Crystal & Space group & Theory & Enthalpy of formation [eV/atom] \\
\hline
cubic Rb$_{2}$MnBr$_{6}$ & Fm$\bar{3}$m, #225 & r2SCAN+U & -1.32 \\